r2SCAN meta-GGA gives Co3Pd (P63/mmc) a formation energy of 0.01 eV per atom. r2SCAN meta-GGA gives B2PdRh5Sc2 (P4/mmm) a formation energy of -0.79 eV per atom.